HgZn<sub>7</sub>SeTe<sub>7</sub> [Pm] (uniaxially strained by +2% along [001]) was studied in DFT-r2SCAN, where its theoretical VBM–CBM gap equals 0.89 eV.

Within RPBE, Cd<sub>3</sub>InAlO<sub>6</sub> [R3m] is found to have a theoretical VBM–CBM gap of 0.16 eV.

TlInTe<sub>5</sub> [I-4] (I-4 atomic arrangement with 100% mixed pairs) was studied in DFT-PBEsol, where its theoretical VBM–CBM gap equals 0.29 eV.

Within HSE06@PBE, InGaAl2N4 [#25] is found to have a theoretical VBM–CBM gap of 2.24 eV.